First-principles data

When C7H3N4I (space group P21) is calculated with r2SCAN+rVV10, the I 5p PDOS per atom integrated over occupied states is 4.8 and the DOS-weighted average of E − E_VBM over occupied I 5p states is -1.82 eV.

We ran r2SCAN shifted to the HSE06 gap on RhSrRbF6 (space group Imma) and found that its n(0) is 1.55, its ε_∞ is 2.40, its n at 589 nm is 1.57, its Δn(λ → ∞) is 0.025, its Δn(589 nm) is 0.046 and its Abbe number V_d is 33.

When Zn4Te3Se (space group P-43m) is calculated with r2SCAN+rVV10, the V_zz(Zn) is 0.032 ×10²¹ V/m², the asymmetry parameter of the electric field gradient at Zn is 0.00, the abs(C_Q) for Zn is 0.094 MHz, the highest Zn NQR frequency is 0.028 MHz, the V_zz(Te) is -6.08 ×10²¹ V/m² and the asymmetry parameter of the electric field gradient at Te is 0.00.

We ran r2SCAN+rVV10 on MnLa2Sb4 (space group P-4m2) and found that its DOS at the Fermi level (SOC included) is 0.33 per eV per atom.

We ran r2SCAN+rVV10 on BiI2Cl (space group C2/m) and found that its volume is 40.2 Å³/atom.

We ran r2SCAN+rVV10 on Zn3CaSb3 (space group P63/m) and found that its unscreened Drude plasma frequency ħω_p is 2.48 eV, its minimum unscreened plasma energy over polarizations is 2.06 eV, its lowest-energy plasmon is 12.94 eV, its solar absorptivity of the opaque material is 62 %, its visible light transmission (VLT) through a 10 nm film is 40 % and its spectral width of the indefinite-permittivity range is 0.00 eV.

When Ag5Sc6 (space group Immm) is calculated with r²SCAN, the average Bader volume of Sc is 13.4 Å³ and the average Bader volume of Ag is 30.2 Å³.

When HgAg2F8 (space group P4/mcc) is calculated with r2SCAN shifted to the HSE06 gap, the n(0) is 1.84, the ε_∞ is 3.37, the n at 589 nm is 1.92, the Δn(λ → ∞) is 0.180, the Δn(589 nm) is 0.213 and the Abbe number V_d is 13.

When Sc2SbS (space group R3m) is calculated with r²SCAN, the interband part of Im ε(ω) at a photon energy of 0.5 eV is 11, the interband part of Im ε(ω) at a photon energy of 0.75 eV is 9.5, the interband part of Im ε(ω) at a photon energy of 1 eV is 9.0, the interband part of Im ε(ω) at a photon energy of 1.25 eV is 17, the interband part of Im ε(ω) at a photon energy of 1.5 eV is 21 and the interband part of Im ε(ω) at a photon energy of 2 eV is 15.

When Sc2RuAu (space group Fm-3m) is calculated with r²SCAN, the real permittivity ε′ at 633 nm is -2.0 and the absorptive part ε_2 of the complex permittivity for 633 nm light is 9.9.

When CsC3N3Se3 (space group C2/c) is calculated with r2SCAN+rVV10, the [101]-direction electron mass is 0.23 m_e and the effective mass m_n* for electrons 22° away from [10−1] is 31 m_e.

When Au2Rb4Cs2O (space group I4/mmm) is calculated with r²SCAN, the average Bader volume of Cs is 44.3 Å³, the average Bader volume of Rb is 34.8 Å³, the average Bader volume of Au is 62.7 Å³ and the average Bader volume of O is 18.1 Å³.

When BiHf (space group P213) is calculated with r²SCAN, the mean net atomic charge of Hf from Bader analysis is 1.13 e and the mean net atomic charge of Bi from Bader analysis is -1.13 e.

We ran r²SCAN on V3W6Mo2 (space group C2/m) and found that its DOS at the Fermi level (SOC included) is 0.41 per eV per atom.

We ran r²SCAN on Au3Ga2Sn (space group Pmma) and found that its N(E_F) is 0.31 per eV per atom.

When AlGaF6 (space group R-3) is calculated with r²SCAN, the Pugh's ratio B/G is 0.75, the longitudinal sound velocity is 5.59 km/s, the shear-wave speed c_s is 3.87 km/s, the mean sound speed is 4.21 km/s, the characteristic Debye temperature Θ is 562 K and the theoretical minimum κ_L is 1.5 W/(m K).